DFT results

We ran band alignment (HSE06, as a correction to r²SCAN) on a rhombohedral La4Ti3O12(0001) slab in R-3, No. 148 (atoms: as cut, against: SiC) and found that its barrier for electrons from cubic SiC by HSE06 is 4.38 eV, its barrier for holes from cubic SiC by HSE06 is -1.96 eV and its limiting barrier from cubic SiC by HSE06 is -1.96 eV. When a tetragonal GdTaO4(001) slab in I4_1/a, No. 88 is calculated with band alignment (HSE06, as a correction to r²SCAN), the barrier for electrons from cubic SiC by HSE06 is 2.01 eV, the barrier for holes from cubic SiC by HSE06 is 1.94 eV and the limiting barrier from cubic SiC by HSE06 at the most stable face is 1.94 eV. When an orthorhombic BaV2O6(010) slab in C222, No. 21 is calculated with band alignment (HSE06, as a correction to r²SCAN) (remark: a learned potential puts a cut that couldn't be used 0.23 J/m² lower), the barrier for electrons from cubic SiC by HSE06 is -0.47 eV, the barrier for holes from cubic SiC by HSE06 is 2.75 eV and the limiting barrier from cubic SiC by HSE06 at the most stable face is -0.47 eV. We ran band alignment (HSE06, as a correction to r²SCAN) on a monoclinic Tb(SeO3)F(100) slab in P2_1/m, No. 11 (remark: about 0.5 eV less on a face of like energy; 4f levels left out) and found that its barrier for electrons from cubic SiC by HSE06 is 1.85 eV.